Calculated properties

We ran r2SCAN on AsLaPRh2 (P4/nmm) and found that its real part of the dielectric constant at a wavelength of 633 nm is 0.66 and its optical dielectric constant (imaginary part, 633 nm) is 15. When ErGePt (Pnma) is calculated with r2SCAN, the atomic volume is 18.9 Å3/atom.